DFT results

Compound; Space group; Case; Method; Remark; (0/1+) charge transition level above the VBM [eV]; (0/1+) charge transition level below the CBM [eV]
ordered Sc0.25Ga0.75N; Cm, monoclinic; antisite Ga on the Sc sublattice; r2SCAN with HSE06 band edges; Its formation energy is below zero at every Fermi level, so either the crystal takes up this defect in bulk, or a competing phase that would limit it isn't listed; 0.14; 3.25